Compound  Case  Theory  Valence angle ∠(P–F–Ga) [degrees]
wurtzite gallium mononitride  complex of a substitutional P impurity at the N site and F at an interstitial site, charge +1, Cs symmetry, atom: the defect's F, with 1 P and 1 Ga as neighbours  r²SCAN  118